DFT results

1. (100)-oriented Ru<sub>2</sub>GeSi surface [P2<sub>1</sub>, monoclinic], thickness t = 19.2 Å: RPBE electron work function 4.46 eV
2. Ta2O5 [Cmmm], (010) surface, 6.5 Å film: LDA surface energy per unit area 0.94 J m-2